compound; case; theory; remark; E_onset (O K-edge, σ = 0.25 Mb) [eV]; spectral centroid Ec of the oxygen K-edge absorption in the range 528 to 548 eV [eV]; energy position of peak 1 of 3 in the O K-edge X-ray absorption near-edge structure [eV]; O K-edge photoabsorption peak location (no. 2 of 3) [eV]; position of the 3rd of 3 oxygen K-edge X-ray absorption peaks [eV]
amorphous InGaZnO4 of low density (5.53 g/cm³); "O atom (neighbours Ga at 1.83 Å (which has 4 O), Ga at 1.87 Å (3 O), Zn at 1.90 Å (4 O); 3.48 Å from the defect) at an O vacancy (charge 0; the missing O was bonded to 3 In and 1 Ga; nearest metals In at 1.5 Å, Ga at 1.8 Å, In at 2.6 Å, In at 2.7 Å and Ga at 3.2 Å), 1 eV broadening, energy scale calibrated to ZnO's measured peak"; r2SCAN with a full core hole; "such values missed their lab check; a learned potential made the glass; includes a lasting rearrangement of the glass"; 532.47; 539.03; 536.1; 537.7; 544.0